Calculated properties

monoclinic GeSi3 (space group C2/m, no. 12) was studied in PET-OMat-S (machine-learned potential), where its lowest q = 0 optical phonon frequency ν_opt (minus sign if imaginary) equals 92.53 cm^-1. Within CHGNet 0.3.0 (machine-learned potential), orthorhombic TiTa (space group Cmmm, no. 65) (+1.2% uniaxial strain along [100]) is found to have a lowest q = 0 optical phonon frequency ν_opt (minus sign if imaginary) of 59.10 cm^-1. monoclinic Ta2NbMoC4 (space group C2/m, no. 12) was studied in MACE-MPA-0 (machine-learned potential), where its lowest q = 0 optical phonon frequency ν_opt (minus sign if imaginary) equals -38.85 cm^-1. Within DFT (PBEsol), delafossite CuInO2 (+2.25% biaxial strain in the (11-20) plane) is found to have a lowest q = 0 optical phonon frequency ν_opt (minus sign if imaginary) of 123.5 cm^-1.